Formula & Space group & System & Method & Remark & Formation energy [eV] \\
\hline
MnFeSi$_{2}$ & P4/mmm & V$_{Si}^{0}$, relative to the pure elements, supercell of 32 atoms & r2SCAN & doubtful: the cells may be in different spin or electronic states, so their differences needn't come from the stated change & 0.82 \\
TiClI$_{2}$ & Cmcm & V$_{I}^{0}$, relative to the pure elements, supercell of 32 atoms & r2SCAN+D3(BJ) & - & 2.20 \\
Ca$_{2}$IrO$_{4}$ & Cmmm & V$_{Ca}^{0}$, relative to the pure elements, supercell of 28 atoms & PBEsol & - & 5.86 \\
V$_{2}$CrGaO$_{6}$ & R3 & neutral vanadium interstitial, relative to the pure elements, supercell of 40 atoms & r2SCAN & doubtful & 1.02 \\